{"compound": "Ag3Sc3Te2Se4", "space_group": "C2/m, no. 12", "method": "PET-MAD-S 1.6+D3(BJ) (machine-learned potential)", "shear modulus (Hill average) [GPa]": 22.57, "Young's modulus (Hill average) [GPa]": 60.72, "highest zone-centre vibration of the computed cell [cm⁻¹]": 259.5, "energy of mixing from ScAgTe2 and ScAgSe2 in the P-3m1 structure [meV/atom]": 4.764, "Poisson's ratio (Hill average)": 0.345, "longitudinal speed of sound in a polycrystal [km/s]": 3.916}
{"compound": "Te4Bi3AsCl4", "space_group": "Cm, no. 8", "method": "PET-MAD-S 1.6+D3(BJ) (machine-learned potential)", "shear modulus (Hill average) [GPa]": 12.54, "Young's modulus (Hill average) [GPa]": 31.47, "highest zone-centre vibration of the computed cell [cm⁻¹]": 224.9, "energy of mixing from TeAsCl and TeBiCl in the P63mc structure [meV/atom]": 1.356, "Poisson's ratio (Hill average)": 0.255}
{"compound": "AuRh2Hf2", "space_group": "P4/mbm, no. 127", "method": "DFT (PBEsol)", "shear modulus (Hill average) [GPa]": 44.18, "Young's modulus (Hill average) [GPa]": 122.6, "elastic constant C11 [GPa]": 213.3, "elastic constant C12 [GPa]": 174.6, "elastic constant C13 [GPa]": 161.9, "elastic constant C33 [GPa]": 209.4}
{"compound": "Pt2Co3Fe3", "space_group": "Fmmm, no. 69", "method": "MACE-MPA-0 (machine-learned potential)", "shear modulus (Hill average) [GPa]": 79.53, "Young's modulus (Hill average) [GPa]": 209.8, "Poisson's ratio (Hill average)": 0.319, "longitudinal speed of sound in a polycrystal [km/s]": 5.005, "transverse speed of sound in a polycrystal [km/s]": 2.578, "elastic Debye temperature [K]": 368.0}
{"compound": "Hg2Cd3S2Te3", "space_group": "Cm, no. 8", "method": "Stillinger-Weber (force field)", "shear modulus (Hill average) [GPa]": 21.73, "Young's modulus (Hill average) [GPa]": 56.89, "Poisson's ratio (Hill average)": 0.309, "longitudinal speed of sound in a polycrystal [km/s]": 3.461, "transverse speed of sound in a polycrystal [km/s]": 1.820, "elastic Debye temperature [K]": 195.0}
{"compound": "FeMgRbCsH6", "space_group": "P3m1, no. 156", "method": "DFT-LDA", "shear modulus (Hill average) [GPa]": 14.22, "Young's modulus (Hill average) [GPa]": 35.89, "highest zone-centre vibration of the computed cell [cm⁻¹]": 1685, "energy of mixing from Rb2MgFeH6 and Cs2MgFeH6 in the P-3m1 structure [meV/atom]": 2.225, "Poisson's ratio (Hill average)": 0.262, "longitudinal speed of sound in a polycrystal [km/s]": 3.551}
{"compound": "Cd2MgS2Te", "space_group": "P3m1, no. 156", "method": "DFT (PBEsol)", "shear modulus (Hill average) [GPa]": 15.47, "Young's modulus (Hill average) [GPa]": 42.08, "elastic constant C11 [GPa]": 76.98, "elastic constant C12 [GPa]": 38.81, "elastic constant C13 [GPa]": 34.26, "elastic constant C33 [GPa]": 81.53}
{"compound": "Sn4Ti6Hf", "space_group": "R-3m, no. 166", "method": "PET-OMat-S (machine-learned potential)", "shear modulus (Hill average) [GPa]": 43.57, "Young's modulus (Hill average) [GPa]": 115.2, "elastic constant C11 [GPa]": 170.5, "elastic constant C12 [GPa]": 86.58, "elastic constant C13 [GPa]": 55.34, "elastic constant C33 [GPa]": 239.6}
{"compound": "SnTi2Hf2S10", "space_group": "C2/m, no. 12", "method": "PET-MAD-S 1.6+D3(BJ) (machine-learned potential)", "shear modulus (Hill average) [GPa]": 24.94, "Young's modulus (Hill average) [GPa]": 61.64, "Poisson's ratio (Hill average)": 0.236}
{"compound": "CaN6", "space_group": "Fddd, no. 70", "method": "DFT (PBEsol)", "shear modulus (Hill average) [GPa]": 24.73, "Young's modulus (Hill average) [GPa]": 63.74, "Poisson's ratio (Hill average)": 0.289, "longitudinal speed of sound in a polycrystal [km/s]": 6.056, "transverse speed of sound in a polycrystal [km/s]": 3.300, "elastic Debye temperature [K]": 466.4}
{"compound": "CuBaAsS4", "space_group": "I-4, no. 82", "method": "DFT (PBEsol)", "shear modulus (Hill average) [GPa]": 12.75, "Young's modulus (Hill average) [GPa]": 33.66, "elastic constant C11 [GPa]": 58.63, "elastic constant C12 [GPa]": 18.76}
{"compound": "FeRhNi2", "space_group": "I4/mmm", "method": "PET-OMat-S (machine-learned potential)", "shear modulus (Hill average) [GPa]": 81.53, "Young's modulus (Hill average) [GPa]": 209.3, "elastic constant C11 [GPa]": 216.3, "elastic constant C12 [GPa]": 144.6, "elastic constant C13 [GPa]": 123.3, "elastic constant C33 [GPa]": 234.9}